According to r2SCAN+SOC, CoNi2RhIr (#11) has an orbital magnetic moment of cobalt with spins along [1 0 0.03] of 0.070 Bohr magnetons, an orbital magnetic moment of rhodium with spins along [1 0 0.03] of 0.057 Bohr magnetons, an orbital magnetic moment of iridium with spins along [1 0 0.03] of 0.049 Bohr magnetons, a Rh orbital magnetic moment (spin quantization axis along b) of 0.055 Bohr magnetons and an Ir orbital magnetic moment (spin quantization axis along b) of 0.055 Bohr magnetons.
At the r2SCAN with HSE06 band edges level, the point defect La_W in α-La2WO6 (lattice site 2a (0 0.25 0.52), growth environment most favourable for its incorporation) (remark: further charges may be stable) shows a ΔEf(q = 0) with the Fermi energy at the VBM of 4.20 eV, a ΔEf(q = -1) with the Fermi energy at the VBM of 5.60 eV, a ΔEf(q = -2) with the Fermi energy at the VBM of 7.60 eV and a ΔEf(q = -3) with the Fermi energy at the VBM of 9.34 eV.
At the r2SCAN+rVV10 with HSE06 band edges level, a W (110) coating on AlPO4 (10−12) shows an electron injection barrier of 3.21 eV.
At the r2SCAN+SOC level, HfMn2 (P63/mmc) shows a μ_orb of Hf (spins ∥ c) of -0.014 Bohr magnetons and an orbital contribution to the Hf magnetic moment with spins oriented along the a axis of -0.031 Bohr magnetons.
At the r2SCAN with HSE06 band edges level, the point defect Bi_Sc in monoclinic bismuth scandate (4c (0.25, 0.25, 0)) (remark: further charges may be stable) shows a classical hole capture barrier (q = +1) of 0.23 eV and a PL peak position for radiative hole capture by the +1 charge state of 1.02 eV.
According to r2SCAN meta-GGA, GaMo4Se8 (#216) has an E_hull of 13 meV/atom.
According to r2SCAN meta-GGA, BaLaSi2 (#38) has a barium electric field gradient (Vzz) of 4.26 ×10²¹ V/m², an EFG asymmetry (Ba) of 0.42, a Ba NQCC (absolute value) of 24.3 MHz, a max. NQR freq. (Ba) of 12.5 MHz, a lanthanum electric field gradient (Vzz) of 7.56 ×10²¹ V/m² and an EFG asymmetry (La) of 0.80.
At the r2SCAN+rVV10 level, HgGaAlSe4 (#82) shows a mercury electric field gradient (Vzz) of 5.23 ×10²¹ V/m², an EFG asymmetry (Hg) of 0.00, a Hg NQCC (absolute value) of 48.9 MHz and a max. NQR freq. (Hg) of 24.5 MHz.
At the r2SCAN meta-GGA level, NiIrGe (#62) shows an Ir NQCC (absolute value) of 161 MHz and a max. NQR freq. (Ir) of 80.7 MHz.
At the r2SCAN with HSE06 band edges level, W on Nb's site in Ca2LaNbO6 (R3) shows a (+/0) defect level above the top of the valence band of 4.14 eV, a (+/0) defect level below the bottom of the conduction band of 1.18 eV, a (0/-) defect level above the top of the valence band of 4.57 eV, a (0/-) defect level below the bottom of the conduction band of 0.76 eV, a (-/2-) defect level above the top of the valence band of 4.90 eV and a (-/2-) defect level below the bottom of the conduction band of 0.42 eV.
According to r2SCAN+U+rVV10, titanium difluoride (#7) has a net magnetic moment μ of 0.00 Bohr magnetons per atom.
According to r2SCAN+U+rVV10, HgInVCl6 (#5) has a mercury electric field gradient (Vzz) of -2.05 ×10²¹ V/m², an EFG asymmetry (Hg) of 0.08, a Hg NQCC (absolute value) of 19.2 MHz and a max. NQR freq. (Hg) of 9.62 MHz.